Compound & Case & Functional & Remark & ΔE vs. bulk rutile (P42/mnm) + free NH3 at 0 K [meV per cation] \\
\hline
free-standing rutile (P42/mnm) TiO2(001) slab with 10 cation layers & 2×2 supercell, 4 NH3 adsorbed on each surface per 84 Å² cell & r2SCAN+rVV10 & not checked against measurements; these methods wrongly put other TiO2 phases below rutile & 189.1 \\